Calculated properties

Ag1 P10 (P-1, no. 2) by r²SCAN+rVV10 => mean Bader effective charge QB of Ag 0.21 e, mean Bader effective charge QB of P -0.02 e
Ca3BiP (P2/m) by r²SCAN+rVV10 => calcium 3d density of states at the Fermi energy per eV per calcium atom 0.010, bismuth 6s density of states at the Fermi energy per eV per bismuth atom 0.001, bismuth 6p density of states at the Fermi energy per eV per bismuth atom 0.018, phosphorus 3p density of states at the Fermi energy per eV per phosphorus atom 0.006
Ca2 Ni4 P3 Si1 (P4mm, no. 99) by r2SCAN meta-GGA => Ni 3d PDOS per atom integrated over occupied states 8.9, mean energy of the filled nickel 3d states measured from the Fermi level -2.29 eV, Si 3p PDOS per atom integrated over occupied states 3.3, mean energy of the filled silicon 3p states measured from the Fermi level -3.71 eV, P 3p PDOS per atom integrated over occupied states 4.0, mean energy of the filled phosphorus 3p states measured from the Fermi level -4.65 eV
F11 H2 K1 Ti2 (P-1, no. 2) by r2SCAN meta-GGA => K 3p PDOS per atom integrated over occupied states 6.0, occupied K 3p band center relative to the valence band maximum -8.21 eV, Ti 3d PDOS per atom integrated over occupied states 1.7, occupied Ti 3d band center relative to the valence band maximum -2.47 eV, H 1s PDOS per atom integrated over occupied states 0.2, occupied H 1s band center relative to the valence band maximum -4.67 eV